Task: estimate the r2SCAN+D3(BJ) result for WMoNb2Se8 [Pmm2].
Answer: formation energy -0.8 eV per atom